DFT results

- CeNi2Sn2 (I4/mmm): DFT (r2SCAN) maximum atomic magnetic moment μ_max 1.02 μ_B, μ0M 0.01 T, abs((N_↑ − N_↓)/(N_↑ + N_↓)) at EF 0.0 %, FM stabilisation energy against the most favourable competing order -13 meV per magnetic atom
- AgPdF6 (P-1): r²SCAN+rVV10 theoretical smallest direct gap 0.49 eV